1. SnMnCuSe4 [Imma], neutral tin antisite on the manganese site (SnMn), 28-atom simulation cell: GAM near-Fermi-level density of states (DOS, window half-width ≈ 0.4 eV) 0.310 states/eV per atom, spin polarisation of the electronic states near the Fermi level 20.16 %, net spin magnetic moment per cell 9.711 μ_B, maximum atom-resolved spin moment 4.085 μ_B
2. ordered Mg0.25Zn0.75Se [P-43m], substitutional antimony impurity at the selenium site (SbSe), 1 out of 16: HSE06 hybrid DFT computed max. energy gap near EF 1.829 eV, computed highest occupied to lowest unoccupied eigenvalue gap 0.000 eV